Simulation summary

amorphous phase of In-Ga-Zn-O with 3:2:1 cation stoichiometry, O atom (neighbours Ga at 1.81 Å (which has 4 O), Zn at 1.98 Å (5 O), In at 2.09 Å (5 O); 2.96 Å from the defect) at an O vacancy (charge +2; the missing O was bonded to 3 In and 1 Ga; nearest metals Ga at 2.1 Å, In at 2.3 Å, In at 2.4 Å, In at 2.8 Å and Zn at 2.9 Å), 1 eV broadening, energy scale calibrated to ZnO's measured peak by r2SCAN with a full core hole (remark: not checked against measurements; a learned potential made the glass; includes a lasting rearrangement of the glass) → O K-edge absorption cross section at the 1st of 3 peaks 1.00 Mb, maximum cross-section σ$_{max}$ of O K-edge absorption peak 2 of 3 0.78 Mb, absolute height of the 3rd of 3 oxygen K-edge absorption peaks 0.36 Mb
HF$_{2}$⁻-induced splitting of TaO(OH)$_{2}$-OTaO(OH)$_{2}$ (Ta$_{2}$O$_{5}$ model cluster) at its Ta–O bond under aqueous conditions, 6 further explicit waters, etchant at 1 mol/L, a path on which the metal first binds the new group by B3LYP-D4/C-PCM (remark: this method missed its lab check; rough, as its top isn't a saddle; the metal has fewer neighbors than in many solids, so may react far more easily than its film; the metal may hold too few waters; ωB97M-V's barriers on metals are below measured ones; forms with a further bridge, which can be much lower, were left out) → ΔG(lower → upper point) at T = 25 °C using the barrier-determining pair from ωB97M-V 60.5 kJ mol⁻¹
Si(111), with one OH on each top Si atom, removal of one surface atom as Si(g), 1.15 nm² cell by HSE06//r2SCAN+rVV10 (remark: not checked against measurements; an upper bound) → minimum removal energy over the sites sampled, any ligands coming from the surface 7.08 eV
zinc-blende gallium(III) phosphide (F-43m), Rh substituting for Ga (Rh$_{Ga}$) by r²SCAN (remark: this charge state isn't settled) → nearest-neighbor Rh-P distance (charge state -1) 2.28 angstrom, rhodium displacement from the lattice site in the -1 charge state 0.15 angstrom, nearest-neighbor Rh-P distance (charge state -2) 2.28 angstrom, rhodium displacement from the lattice site in the -2 charge state 0.17 angstrom
substitutional S at the Mo site 4.6 Å below the Si-terminated (10-11) surface of hexagonal MoSi$_{2}$, S relaxes off the site by r2SCAN+rVV10 on rescaled rev-vdW-DF2 geometries (remark: the same calculation in rev-vdW-DF2 missed its lab check on pure metals) → formation energy of substitutional S on the Mo site relative to H$_{2}$S(g) − H$_{2}$(g) and Mo(s) 4.35 eV
product complex of the gas-phase abstraction Rh(Me-amd)(CO)2 + O → Rh(CH3NC(CH3)NCH2)(CO)2 + OH, triplet; Me-amd: N,N'-dimethylacetamidinate by ωB97X-D3(BJ) → ΔS with respect to the free reactants at 298 K and 1 bar -98.2 J/(mol K), r_Rh–O (extra reactant–reactant bond) 2.06 angstrom, Rh–O Mayer BO (additional inter-reactant bond) 0.81, total Hirshfeld charge of the reactant 1 fragment 0.46 e, N$_{α}$ − N$_{β}$ on the first reactant fragment 1.78
gaseous PBr3, name: phosphorus tribromide by binary-encounter-Bethe (BEB) theory on G0W0 levels//ωB97X-D3(BJ) (remark: not checked against measurements) → electron-impact TICS at 10 eV 0.0120 Å², electron-impact TICS at 12 eV 0.909 Å², electron-impact TICS at 15 eV 3.62 Å², electron-impact TICS at 20 eV 7.85 Å², electron-impact TICS at 30 eV 12.9 Å², electron-impact TICS at 50 eV 16.1 Å²
homogeneous gas-phase protolytic reaction between Ta(CH$_{3}$)$_{3}$Cl$_{2}$ and PH$_{3}$ producing Ta(CH$_{3}$)$_{3}$(PH$_{2}$)Cl and HCl by transition-state theory with Eckart tunneling on PBE0-D3(BJ)//ωB97X-D3(BJ) (remark: the same calculation in ωB97M-V missed its lab check on rates) → log₁₀ of the rate coefficient in cm³ molecule⁻¹ s⁻¹ at 100 °C in the high-pressure limit -31.7, log₁₀ of the rate coefficient in cm³ molecule⁻¹ s⁻¹ at 200 °C in the high-pressure limit -27.8, log₁₀ of the rate coefficient in cm³ molecule⁻¹ s⁻¹ at 300 °C in the high-pressure limit -25.2, log₁₀ of the rate coefficient in cm³ molecule⁻¹ s⁻¹ at 400 °C in the high-pressure limit -23.3
gaseous Rh(N2), name: (dinitrogen)rhodium by binary-encounter-Bethe (BEB) theory on G0W0 levels//ωB97X-D3(BJ) (remark: not checked against measurements) → total electron-impact ionization cross section at the peak 11.3 Å², electron impact energy at maximum σ$_{ion}$ 75 eV
amorphous In-Ga-O with In:Ga = 1:2, O atom (neighbours Ga at 1.84 Å (which has 4 O), In at 2.02 Å (4 O), In at 2.25 Å (4 O); 3.62 Å from the defect) at an O vacancy holding one H (charge -1; as H on metal; the missing O was bonded to 1 In and 2 Ga; nearest metals Ga at 1.6 Å, In at 1.7 Å, Ga at 2.1 Å, Ga at 3.2 Å and Ga at 3.8 Å) by r²SCAN (remark: such values missed their lab check; a learned potential made the glass; metals trap two of the electrons, and in HSE06 such forms are almost never as stable as charge +1) → ¹⁷O quadrupolar coupling constant C_Q 6.04 MHz, EFG asymmetry parameter η 0.56
antipolar orthorhombic (Pbca) Hf0.5Zr0.5O2 with Mg on 6.25% of the cation sites and Ta on 12.5% of the cation sites, stress-free, one quasi-random Hf13Zr13Ta4Mg2O64 cell by r²SCAN (remark: not checked against measurements) → total energy relative to the ferroelectric orthorhombic phase (Pca21) -6.9 meV per formula unit
interstitial In near the interface of amorphous SiO2 on amorphous InGaZnO4 (model 2), 3.7 Å into the amorphous SiO2 from interface 2, bonded to 4 O at charge +3, bonded to 1 O at charge +1 by TASK (remark: one site in one model; a metastable level in HSE06; includes a wider rearrangement of the stack; not converged with the cell's size; the same calculation in HSE06 missed its lab check) → thermodynamic transition level ε(+2/+1) relative to the valence band maximum of amorphous InGaZnO$_{4}$ 1.08 eV